According to PBEsol, W3TaB4 (Amm2) (+3% biaxial strain in the (100) plane) has a density of states within about 0.2 eV of the Fermi level of 0.351 states/eV per atom, an energy relative to the unstrained cell of 34.71 meV/atom and a mean in-plane stress, positive in tension of 16.68 GPa.
According to PBEsol, Cd3Be2Se5 (Imm2) has a bulk modulus of 61 GPa.
According to PET-OMat-S+D3(BJ) (machine-learned potential), the scandium gallium aluminum nitride Sc₂GaAl₂N₅ (I4̄m2, tetragonal) has an energy of formation of -1.39 eV/atom.
At the PBEsol level, AsIrTe (Pca2₁, orthorhombic) shows an energy of formation of -0.46 eV/atom.
According to r2SCAN, the cobalt platinum nickel silicide CoPt₂Ni₃Si₆ (P4mm, tetragonal) has a density of states within about 0.4 eV of the Fermi level of 0.251 states/eV per atom.
According to r2SCAN, Ba₂O₂Se₂Sn (P2₁/m, monoclinic) has a mean distance from the Se site to its first shell of neighbours of 2.469 Å.
At the r2SCAN level, Ga4AlN2Sb3 (R3m) shows an energy of formation of 0.06 eV/atom.
At the LDA level, the Li-Nb-Rh-Tl compound LiNbRhTl (F4̄3m, cubic) shows a hole mass (harmonic mean over directions) of 0.290 m_e.
At the PBEsol level, BrI₃Na₂ (C2/m, monoclinic) shows an energy of formation of -1.02 eV/atom.
At the r2SCAN level, the rubidium ruthenium oxide RbRuO₂ (C2/c, monoclinic) (under an applied pressure of 1.5 GPa) shows a lattice constant a of 7.298 Å, a lattice constant b of 9.336 Å, a lattice constant c of 5.051 Å, a density of 4.766 g/cm³, a mean distance to the nearest neighbour of 2.169 Å and a mean distance from the O site to its 2 nearest neighbours of 1.950 Å.
At the WC level, V4Fe5Ga (P4/mmm) shows an energy of formation of -0.22 eV/atom.
At the MACE-MPA-0 (machine-learned potential) level, the Hf-V-Co compound Hf₂V₃Co (R3̄m, rhombohedral) (under an applied pressure of 15 GPa) shows a volume of 14.3 Å³/atom.